Task: estimate the RPBE//rev-vdW-DF2 result for the reaction MoO2(acac)2* → MoO2(acac)* + acac* on Mo(110) precovered with 9.1 NH per nm² (1.75 nm² cell, acac: acetylacetonate) (remark: the layer rearranges into a higher form than its reference, and a lower one may exist; the layer has a lower arrangement that the search missed; the barrier may be too high, as the path starts above the reactants' lowest state; only an estimate, as no saddle converged).
Answer: reaction barrier measured from the adsorbed reactant 2.11 eV

Task: estimate the RPBE//rev-vdW-DF2 result for the Al(CH₃)₃* → Al(CH₃)₂* + CH₃* step on acac-precovered Rh(111) (1.3 acac nm⁻²) (1.57 nm² cell, acac: acetylacetonate) (remark: the top lies below the separated reactants or products).
Answer: reaction barrier measured from the adsorbed reactant -0.12 eV and apparent activation energy relative to the gas-phase reactant -0.72 eV

Q: What does r2SCAN+rVV10//rev-vdW-DF2 give for the fragmentation of Ir(100)-bound SiHOC(CF₃)(CHC(CF₃)(O)) into SiH and hexafluoroacetylacetonate (hfac) adsorbates (hfac: hexafluoroacetylacetonate) (remark: the same calculation in rev-vdW-DF2 missed its lab check)?
A: The reaction barrier measured from the adsorbed reactant is 0.44 eV.

Task: estimate the RPBE//rev-vdW-DF2 result for the reaction Si2H6* → SiH3SiH2* + H* on Ru(10-15) precovered with 5.9 Si per nm² (1.35 nm² cell) (remark: an adsorbate has partly split; an adsorbed state may be short-lived; it may split as it lands).
Answer: reaction barrier measured from the adsorbed reactant 0.03 eV